Simulation summary

half-Heusler ScPdBi, element: Pd | DFT-r2SCAN | average screening-induced shift of the palladium 3d5/2 level 0.99 eV